formula  symmetry  method  remark  energy of mixing from NiCu3 and NiAu3 in the R-3m structure [meV/atom]
Ni2Cu3Au3  P2/m  r²SCAN  -  -19.38
NiCu<sub>2</sub>Au  #10  PBEsol  doubtful: it includes the strain energy of another functional's geometry  10.69